DFT results

[r2SCAN+SOC] Y2RhPt5 [Pbam], neutral Pt vacancy (site 1 of 3), 32-atom cell: DOS near EF (about ±0.4 eV) = 0.745 states/eV per atom
[rVV10] IrNi2 [I4/mmm], (001) surface, 5.1 Å film (remark: doubtful): DOS near EF (about ±0.2 eV) = 1.961 states/eV per atom
[vdW-DF3-opt2] ZnZr2Si [Amm2, No. 38], (010) slab, slab thickness = 9.5 Å: work function = 4.02 eV
[DFT-PBEsol] Ga2CoFe4 [R-3m, No. 166]: magnetic moment = 1.23 μ_B/atom